crystal, symmetry, case, method, substitutional energy [eV]
Ge2SSe, P3m1, "bismuth substitutional on selenium, 1 in 9", rVV10, 1.53